non-polar orthorhombic (Pbcn) Hf0.5Zr0.5O2 with Te on 6.25% of the cation sites, stress-free, one quasi-random Hf15Zr15Te2O64 cell
functional: r2SCAN+rVV10
effective coordination number of Te: 5.6
mean bond length of Te: 2.129 Å
effective coordination number of Hf: 5.9
mean bond length of Hf: 2.084 Å
effective coordination number of Zr: 5.8
mean bond length of Zr: 2.096 Å

S in place of one Ir atom in the top plane of the stepped Ir(211) surface, S relaxes off the site
functional: rev-vdW-DF2
height of S above the clean surface's top atoms: 0.48 Å
displacement of S from the lattice site: 2.36 Å
distance from S to the nearest Ir: 2.32 Å
Bader charge of S: -0.22 e
largest displacement of a host atom: 0.08 Å

Ge on W's site in free-standing monolayer 2H-WS2
functional: HSE06
remark: such values missed their lab check
transition level above valence band (+1/0): 0.24 eV
transition level below conduction band (+1/0): 2.12 eV
transition level relative to the vacuum level (+1/0): -5.87 eV
transition level above valence band (0/-1): 1.16 eV
transition level below conduction band (0/-1): 1.21 eV
transition level relative to the vacuum level (0/-1): -4.96 eV

adsorbate-free W(100), one impact of a neutral 8 eV He atom, normally incident, aimed 1.86 Å from one top-layer W atom and 1.91 Å from another, substrate temperature 0 K, depths relative to the highest substrate atom, negative above it
functional: r2SCAN molecular dynamics
remark: one trajectory, not a mean
gain in potential energy (at 0.7 fs): 0.06 eV
gain in potential energy (at 4 fs): 0.22 eV
gain in potential energy (at 7.4 fs): 0.60 eV
gain in potential energy (at 10.9 fs): 1.37 eV
gain in potential energy (at 14.7 fs): 2.89 eV
gain in potential energy (at 19.3 fs): 5.13 eV

Se vacancy with added 2 F near the interface of amorphous HfO2 on monolayer WSe2, 1L-WSe2 side of interface 1, defect-interface separation 1.6 Å
functional: HSE06+D3(BJ)
remark: one site in one model
net spin moment (charge state 0): 0.00 μB

Mn at the (10-12)[1-210] symmetric tilt grain boundary in hcp Ru, one solute atom per 0.69 nm²
functional: PBEsol
remark: only its sign in r2SCAN was checked against measurements
Rice-Wang change in the work of separation per solute atom (negative if embrittling) (solute at its most stable site on either fracture surface): 0.17 eV

gaseous InCl2(StBu), name: (tert-butanethiolato)dichloroindium
functional: ωB97X-D3(BJ)
In-Cl distance (center to ligand): 2.303 Å
In-S distance: 2.324 Å
Cl-In-Cl angle: 113 degrees
smallest Cl-In-S angle: 120 degrees
largest Cl-In-S angle: 127 degrees

the gas-phase ion-pair formation e⁻ + AlCl2(Me-amd) → AlCl(Me-amd)⁺ + Cl⁻ + e⁻, Me-amd: N,N'-dimethylacetamidinato
functional: PBE0-D3(BJ)//ωB97X-D3(BJ)
remark: not checked against measurements
thermochemical threshold energy at 0 K: 7.32 eV

F-covered C54-TiSi2(111) surface with Si termination (atomic F adlayer), 1.36 nm² surface supercell
functional: r2SCAN+rVV10//rev-vdW-DF2
remark: not checked against measurements
mean formation energy per adsorbate (0.7 per nm², against F2(g)): -3.99 eV

gaseous Rh(C2H4)2, name: bis(ethylene)rhodium
functional: ωB97X-D3(BJ)
Hirshfeld charge on the Rh atom: 0.20 e
Hirshfeld charge on each ethylene ligand: -0.10 e
Hirshfeld spin population on the Rh atom: 0.92
Hirshfeld spin population on each ethylene ligand: 0.04

antipolar o-phase of ZrO2 with space group P 2_1/b 2_1/c 2_1/a (Pbca), on a (001) polar-phase template at +3% epitaxial strain, each phase in its own minimum-energy orientation
functional: HSE06 on r2SCAN+rVV10 geometries
remark: not checked against measurements
highest filled level relative to the polar Pca21 film's (aligned at the anions): -0.11 eV
lowest empty level relative to the polar Pca21 film's (aligned at the anions): -0.42 eV

B2 RuAl (Pm-3m), Hf_Al center
functional: PBEsol
remark: not checked against measurements
relaxation volume: 7.3 Å³
slope of the formation energy with tensile biaxial strain in the (001) plane: -105 meV/%
slope of the formation energy with tensile strain under uniaxial stress along [100]: -35 meV/%